Within PBEsol, tetragonal Hf2Al(100) (space group I4/mcm) (16.9 Å thick film) is found to have a surface energy of 2.2 J/m2.

Within SevenNet-0 (machine-learned potential), monoclinic Ta2Ti4SnPb (space group C2) is found to have a transverse speed of sound in a polycrystal of 1.758 km/s and an elastic Debye temperature of 223.4 K.

The (110) surface of Hg2SeTe (space group Pmn21) (8.0 Å film) was studied in PBEsol, where its calculated smallest direct gap equals 1.165 eV.

Within BEEF-vdW, tetragonal YAgTe2 (space group P-421m) is found to have a volume of 31 Å³/atom.

Within PBEsol, a (110) slab of TaMn (approximately 13 Å thick, with Fe on the outermost Mn sites) is found to have a work function of 4.7 eV.

Within PBEsol, monoclinic K2MgZrS4 (space group P2/m) is found to have a volume of 23 Å³/atom.

Within r²SCAN+D3(BJ), Sb substituting for S (site 4 of 5) in W3MoS5Te3 (space group P1) (1 in 10) is found to have a substitution energy of 2.5 eV.

Within LDA, a (010) slab of Mg2NiGa3 (film thickness ~8 Å, plane indexed on the ordered lattice) (remark: doubtful) is found to have a density of states within about 0.2 eV of the Fermi level of 0.389 states/eV per atom.